Simulation summary

compound; symmetry; case; method; result
Hf2IrSi2; C2/m; at 8 GPa; r2SCAN; "lattice constant a 9.906 Å; lattice constant b 3.913 Å; lattice constant c 9.258 Å; density 12.74 g/cm³; mean distance to the nearest neighbour 2.484 Å; shortest distance from Hf to its first shell of neighbours 2.647 Å"
CsCl-type CoSi; Pm-3m; -; PBEsol; computed band gap 0.0 eV